First-principles data

Mn₂FeCoP₂ (Pmc2₁)
functional: DFT-r2SCAN
mean atomic volume: 11.7 Å^3/atom

Cu₂NiTeO₆ (I2₁2₁2₁)
functional: r2SCAN+U
mean atomic volume: 10.9 Å^3/atom